RPBE//r2SCAN+rVV10 predicts that the reaction C6H17N2Si* → CH2* + C5H15N2Si* at a full inhibitor layer of bis(dimethylamino)dimethylsilane (bound by SiMe2(NMe2)2 → SiC6H17N2* + ½ H2; 1.2 per nm²) on bare Pt(111) (1.67 nm² cell) (remark: r2SCAN+rVV10 missed its lab check on layers' densities and losses; the products may lie far above their lowest places) has a reaction energy (to the adsorbed products) of 0.10 eV.
rev-vdW-DF2//r2SCAN+rVV10 gives the reaction MoOCl4 → MoOCl4* (with its Mo=O added across a bond of the surface's Si, which opens) on non-crystalline SiO2 with an areal fluorine density of 4.1 atoms nm⁻² (in-plane cell area 1.45 nm²) (remark: not checked against measurements; one patch of a glass that a learned potential made; the slab has a lower form) a reaction energy (from the separated reactants to the adsorbed products) of 0.03 eV.
rev-vdW-DF2//r2SCAN+rVV10 predicts that the reaction Ru(tmm)(CO)3 → Ru(tmm)(CO)2* + CO (Ru(tmm)(CO)3 = tricarbonyl(trimethylenemethane)ruthenium) at a full inhibitor layer of butanethiol (bound by BuSH + OH* → C4H9S* + H2O; 5.7 per nm²), less one molecule per cell, on wurtzite-type CoO(0001) surface with a bridging OH coverage of 5.7 nm⁻² (model of the native oxide of Co) (in-plane cell area 1.40 nm²) (remark: not checked against measurements; other bonds change too; this method nearly closes the oxide's gap) has a reaction energy (from the separated reactants to the adsorbed products) of 1.82 eV and a reaction energy (from the separated reactants to the separated products) of 2.01 eV.
r2SCAN+rVV10 predicts that methoxo(methyl)bis(methylcyclopentadienyl)hafnium adsorbed on O-terminated TiN(111) with 1 ML O on the sites of the next N layer and H on 1/3 of the O atoms (in-plane cell area 1.62 nm²) (remark: not checked against measurements) has a molecular adsorption energy (negative if bound) of -1.31 eV.
transition-state theory on optB88-vdW//r2SCAN+rVV10 gives the reaction [C8H17O3P]H* + MoCl5 → [C8H17O3P]MoCl4* + HCl at a full inhibitor layer of octylphosphonic acid (bound by OctPO3H2 → PC8H18O3* + ½ H2; 5.9 per nm²) on bare Mo(110) (1.54 nm² cell, gas at 10 Pa) (remark: not checked against measurements; from a constrained structure, not a true saddle; the adsorbed precursor is ionized, so this holds only at about one per cell; with estimated vibrations) a Arrhenius activation energy of the reaction from the adsorbed state (400 °C) of 8.27 eV and a log10 of the rate constant of the reaction from the adsorbed state in s⁻¹ (400 °C) of -49.9.
transition-state theory on optB88-vdW//r2SCAN+rVV10 predicts that the reaction C4H9S* → C4H8 + SH* at a full inhibitor layer of butanethiol (bound by BuSH → C4H9S* + ½ H2; 6.1 per nm²) on clean (110) surface of tungsten (in-plane cell area 1.48 nm²) (remark: r2SCAN+rVV10 missed its lab check on layers' densities and losses; with estimated vibrations) has a log10 of the rate constant of the forward reaction in s⁻¹ (250 °C) of -3.3.
transition-state theory on rev-vdW-DF2//r2SCAN+rVV10 gives HfCl4 adsorbed on a full inhibitor layer of trimethoxy(propyl)silane (bound by Si(nPr)(OMe)3 + H* → SiC5H13O2* + CH4O; 2.0 per nm²) on a-TiO2 with a surface OH coverage of 4.1 per nm² (in-plane cell area 1.46 nm²) (remark: not checked against measurements; it binds more strongly between the inhibitors; one patch of a glass that a learned potential made; with estimated vibrations) a log10 of the rate constant of molecular desorption in s⁻¹ (150 °C) of 3.3, a log10 of the rate constant of molecular desorption in s⁻¹ (250 °C) of 6.1 and a log10 of the rate constant of molecular desorption in s⁻¹ (350 °C) of 7.9.
transition-state theory on optB88-vdW//r2SCAN+rVV10 predicts that the reaction Hf(NMe2)4 → C8H23HfN4* + H* (by C-H scission; Hf(NMe2)4 = tetrakis(dimethylamido)hafnium) at a full inhibitor layer of 3-hexyne (bound by hexyne → C6H9* + H*; 2.6 per nm²) on bare C54-TiSi2(001) slab (supercell area 1.57 nm², p_gas = 10 Pa) (remark: not checked against measurements; a product has no bond to the surface, and might desorb; assumes that the H is carried off; the slab has a lower form; with estimated vibrations) has a log10 of the net rate per site in s⁻¹, ignoring competing reactions (150 °C) of -15.7, a log10 of the net rate per site in s⁻¹, ignoring competing reactions (250 °C) of -14.1 and a log10 of the net rate per site in s⁻¹, ignoring competing reactions (350 °C) of -13.0.
transition-state theory on HSE06-D3(BJ)//r2SCAN+rVV10 predicts that the reaction [C5H4N]H* + Hf(NMe2)4 → [C5H4N]Hf(NMe2)3* + HNMe2 (Hf(NMe2)4 = tetrakis(dimethylamido)hafnium) at a full inhibitor layer of pyridine (bound by pyridine → C5H4N* + H*; 2.0 per nm²) on amorphous MoO3 with 4.1 OH per nm² (a model of molybdenum's native oxide) (1.46 nm² cell, gas at 10 Pa) (remark: not checked against measurements; a structure isn't fully relaxed; from a constrained structure, not a true saddle; its electronic state is in doubt; one patch of a glass that a learned potential made; with estimated vibrations) has a log10 of the net rate per site in s⁻¹, ignoring competing reactions (150 °C) of 2.6, a log10 of the net rate per site in s⁻¹, ignoring competing reactions (250 °C) of 1.5 and a log10 of the net rate per site in s⁻¹, ignoring competing reactions (350 °C) of 0.7.
rev-vdW-DF2//r2SCAN+rVV10 predicts that MoO2Cl2 adsorbed on a full inhibitor layer of acetic acid (bound by AcOH → C2H3O2* + ½ H2; 6.7 per nm²), less one molecule per cell, on bare Cu(111) (1.48 nm² cell) (remark: not checked against measurements; a small barrier may precede the bound state; the inhibitors move aside, over an unknown barrier) has a molecular adsorption energy (negative if bound) of -0.93 eV.
transition-state theory on optB88-vdW//r2SCAN+rVV10 predicts that MoOCl4 adsorbed on Ru(0001) slab carrying a complete H adlayer in the fcc hollows (supercell area 1.01 nm², p_gas = 10 Pa) (remark: not checked against measurements; another reaction may be faster; crowded by its periodic images; the adsorbed molecule is an ion) has a log10 of the equilibrium fractional coverage by the intact molecule, ignoring reactions (250 °C) of -3.8.
transition-state theory on rev-vdW-DF2//r2SCAN+rVV10 predicts that the reaction NiCp2 → NiC10H10* (in which the surface's Si-Si bond parts; NiCp2 = bis(cyclopentadienyl)nickel) on Si(100)-(2×1), with one H on each dimer atom (1.18 nm² cell, gas at 10 Pa) (remark: this method missed its lab check on sticking probabilities; a spin crossing wasn't calculated; its electronic state is in doubt; with estimated vibrations) has a log10 of the net rate per site in s⁻¹, ignoring competing reactions (150 °C) of -13.2, a log10 of the net rate per site in s⁻¹, ignoring competing reactions (250 °C) of -10.8, a log10 of the net rate per site in s⁻¹, ignoring competing reactions (350 °C) of -9.1 and a log10 of the net rate per site in s⁻¹, ignoring competing reactions (450 °C) of -7.9.
r2SCAN+rVV10 predicts that the reaction CoCp(CO)2 → Co(C5H5)(CO)* + CO (CoCp(CO)2 = dicarbonyl(cyclopentadienyl)cobalt) on a-HfO2 with a surface OH coverage of 6.7 per nm² (in-plane cell area 1.19 nm²) (remark: this method missed its lab check on barriers; a higher saddle may lie on the way; one patch of a glass that a learned potential made; other bonds change too; the saddle may be that of another motion) has an activation barrier (from the adsorbed state) of 1.58 eV and a transition-state energy (relative to the separated reactants) of 0.56 eV.
rev-vdW-DF2//r2SCAN+rVV10 gives the reaction Hf(NMe2)4 → C8H23HfN4* + H* (by C-H scission, on the surface's metal atoms; Hf(NMe2)4 = tetrakis(dimethylamido)hafnium) at a full inhibitor layer of ethanol (bound by EtOH → C2H5O* + ½ H2; 7.8 per nm²), less one molecule per cell, on bare cubic TaN(100), distorted (1.54 nm² cell) (remark: not checked against measurements; its electronic state is in doubt; the ideal slab's distortion is peculiar to this cell) a transition-state energy (relative to the separated reactants) of 1.93 eV, an activation barrier (from the adsorbed state) of 2.51 eV and a shift of the transition-state energy by the inhibitor (inhibited less uninhibited surface, each at its best site) of 4.76 eV.
transition-state theory on r2SCAN+rVV10 gives the reaction O-H* + MoOCl4 → O-MoOCl3* + HCl on a-InGaZnO4 with a surface OH coverage of 6.9 per nm² (supercell area 1.16 nm², p_gas = 10 Pa) (remark: this method missed its lab check on sticking probabilities; a higher saddle may lie on the way; an unconfirmed saddle; from a constrained structure, not a true saddle; one patch of a glass that a learned potential made; the slab has a lower form; with estimated vibrations) a log10 of the reaction probability per collision (250 °C) of 0.0.
rev-vdW-DF2//r2SCAN+rVV10 predicts that the reaction Ru(dmbd)(CO)3 → Ru(dmbd)(CO)2* + CO (Ru(dmbd)(CO)3 = tricarbonyl(2,3-dimethylbutadiene)ruthenium) on fully OH-covered 4H-SiC(0001) with one OH on each top Si site (in-plane cell area 0.98 nm²) (remark: not checked against measurements; on the hexagonally stacked one of this polytype's two terraces) has a reaction energy (from the separated reactants to the separated products) of 1.17 eV.
r2SCAN+rVV10 gives the reaction [C4H9S]* + MoO2Cl2 → Cl* + [C4H9S]MoO2Cl at a full inhibitor layer of butanethiol (bound by BuSH → C4H9S* + H*; 4.4 per nm²), less one molecule per cell, on unpassivated (010)-oriented NiSi (Pnma axes, with b the smallest lattice constant) (in-plane cell area 1.13 nm²) (remark: not checked against measurements; other bonds change too; the reference layer relaxed to a lower form; the slab has a lower form) a reaction energy (from the separated reactants to the adsorbed products) of -0.66 eV and a reaction energy (from the separated reactants to the separated products) of 0.15 eV.
transition-state theory on ωB97M-V//r2SCAN+rVV10 gives the reaction C7H5O2* + H* → PhCOOH at a full inhibitor layer of benzoic acid (bound by PhCOOH + OH* → C7H5O2* + H2O; 4.5 per nm²) on a-Al2O3 with a surface OH coverage of 7.2 per nm² (in-plane cell area 1.11 nm²) (remark: r2SCAN+rVV10 missed its lab check on layers' densities and losses; one patch of a glass that a learned potential made; the saddle may be that of another motion; the slab has a lower form) a log10 of the net rate per site in s⁻¹, ignoring competing reactions (150 °C) of -0.6, a log10 of the net rate per site in s⁻¹, ignoring competing reactions (250 °C) of 2.1, a log10 of the net rate per site in s⁻¹, ignoring competing reactions (350 °C) of 4.0 and a log10 of the net rate per site in s⁻¹, ignoring competing reactions (450 °C) of 5.3.
r2SCAN+rVV10 predicts that the reaction Hf(NEtMe)4 → C12H31HfN4* + H* (by C-H scission; Hf(NEtMe)4 = tetrakis(ethylmethylamido)hafnium) on clean (110) surface of NiAl (in-plane cell area 0.92 nm²) (remark: crowded by its periodic images) has a Bader charge of the reacting Ni atom at the transition state of -1.62 e, a Bader charge of the reacting Al atom at the transition state of 1.68 e, a Bader charge of the reacting C atom at the transition state of 0.60 e and a Bader charge of the reacting H atom at the transition state of -0.20 e.
r2SCAN+rVV10 gives the reaction O-[C6H11]* + Ru(EtCp)2 → O-Ru(EtCp)* + [C6H11]EtCp (Ru(EtCp)2 = bis(ethylcyclopentadienyl)ruthenium) at a full inhibitor layer of 3-hexyne (bound by hexyne + H* → C6H11*; 2.8 per nm²), less one molecule per cell, on Cu2O(100) with 5.6 bridging OH/nm² (model of native copper oxide) (in-plane cell area 1.43 nm²) (remark: not checked against measurements; from a constrained structure, not a true saddle) a transition-state energy (relative to the separated reactants) of 2.81 eV and an activation barrier (from the adsorbed state) of 3.90 eV.
transition-state theory on optB88-vdW//r2SCAN+rVV10 gives the reaction [C5H7O2]* + CoCp(CO)2 → [C5H7O2]Co(C5H5)(CO)* + CO (CoCp(CO)2 = dicarbonyl(cyclopentadienyl)cobalt) at a full inhibitor layer of acetylacetone (enol) (bound by Hacac → C5H7O2* + ½ H2; 2.7 per nm²), less one molecule per cell, on bare Co(0001) (1.47 nm² cell, gas at 10 Pa) (remark: not checked against measurements; from a constrained structure, not a true saddle; the product can fall back, so it assumes a further step that takes 1 s; with estimated vibrations) a log10 of the net rate per site in s⁻¹, ignoring competing reactions (150 °C) of -9.8, a log10 of the net rate per site in s⁻¹, ignoring competing reactions (250 °C) of -4.8 and a log10 of the net rate per site in s⁻¹, ignoring competing reactions (350 °C) of -1.4.
r2SCAN+rVV10 gives the reaction Mo(C6H6)(C6H6·H)* + H2 → MoH(C6H6)(C6H6·H)* + H* (with that H on an atom that held the fragment) on β-Si3N4(0001) with 6.0 OH and 6.0 NH per nm², carrying the product of O-H* + Mo(C6H6)2 → O-Mo(C6H6)(C6H6·H)* (in-plane cell area 1.50 nm²) (remark: not checked against measurements; a product has no bond to the surface, and might desorb; other bonds change too; the slab has a lower form) a reaction energy (from the separated reactants to the adsorbed products) of -0.42 eV.
transition-state theory on HSE06-D3(BJ)//r2SCAN+rVV10 gives the reaction Ru(PhEt)(Et-chd) → Ru(PhEt)* + Et-chd (Ru(PhEt)(Et-chd) = (1-ethyl-1,4-cyclohexadiene)(ethylbenzene)ruthenium) on amorphous Si2N2O with 1.7 NH2, 3.4 OH and 3.4 NH per nm² (1.18 nm² cell, gas at 10 Pa) (remark: r2SCAN+rVV10 missed its lab check on sticking probabilities; a lower path may exist; an upper limit; from a constrained structure, not a true saddle; its edge-sharing tetrahedra may be unusually reactive; one patch of a glass that a learned potential made; the slab has a lower form; with estimated vibrations) a log10 of the rate constant of the reaction from the adsorbed state in s⁻¹ (250 °C) of -11.8.
transition-state theory on HSE06-D3(BJ)//r2SCAN+rVV10 gives the reaction [C6H6N]* + MoCl5 → Cl* + [C6H6N]MoCl4 at a full inhibitor layer of aniline (bound by aniline + OH* → C6H6N* + H2O; 4.9 per nm²), less one molecule per cell, on wurtzite-phase ZnO(0001) hydroxylated to a coverage of 5.6 bridge-bonded OH per nm² (supercell area 1.44 nm², p_gas = 10 Pa) (remark: not checked against measurements; from a constrained structure, not a true saddle; in the adsorbed product the ligand only bridges to the surface; its electronic state is in doubt; other bonds change too; the adsorbed precursor is ionized, so this holds only at about one per cell; the polar slab has an unscreened field; the reference layer relaxed to a lower form; with estimated vibrations) a log10 of the net rate per site in s⁻¹, ignoring competing reactions (250 °C) of -2.2, a log10 of the net rate per site in s⁻¹, ignoring competing reactions (400 °C) of -1.9 and a log10 of the net rate per site in s⁻¹, ignoring competing reactions (550 °C) of -1.6.
transition-state theory on HSE06-D3(BJ)//r2SCAN+rVV10 predicts that the reaction O-H* + Hf(NMe2)4 → O-Hf(NMe2)3* + HNMe2 (Hf(NMe2)4 = tetrakis(dimethylamido)hafnium) at a full inhibitor layer of (dimethylamino)trimethylsilane (bound by SiMe3(NMe2) + H* → SiC3H9* + C2H7N; 2.3 per nm²) on hydroxylated rutile SnO2(110), with 4.7 terminal OH and 4.7 bridging OH per nm² (1.29 nm² cell, gas at 10 Pa) (remark: not checked against measurements; from a constrained structure, not a true saddle; may be too low, as electrons probably enter the slab's coarsely sampled conduction band; sensitive to the slab's thickness; with estimated vibrations) has a log10 of the rate constant of the reaction from the adsorbed state in s⁻¹ (250 °C) of -13.8.
HSE06-D3(BJ)//r2SCAN+rVV10 predicts that the reaction Ru(dmbd)(CO)3 → RuC9H10O3* (in which the surface's O-H bond parts; Ru(dmbd)(CO)3 = tricarbonyl(2,3-dimethylbutadiene)ruthenium) on hydroxylated h-La2O3(0001) with 10.0 OH nm⁻² (in-plane cell area 1.20 nm²) (remark: r2SCAN+rVV10 missed its lab check on barriers; the slab has a lower form; the surface has many forms, and lower ones may exist) has an activation barrier (from the adsorbed state) of 0.70 eV and a transition-state energy (relative to the separated reactants) of -0.33 eV.